α-Al2O3 (space group R-3c), Ga on Al's site, net spin 0 μB at charge 0 and 1 μB at charge -1 by HSE06 (remark: one charge is never the lowest (negative U); from an extrapolated curve; such barriers missed their lab check, and real ones can be far lower) → classical thermal barrier for electron capture from the 1D configuration-coordinate model, starting charge state 0 0.31 eV, Marcus activation energy for electron capture by the defect in charge state 0 0.32 eV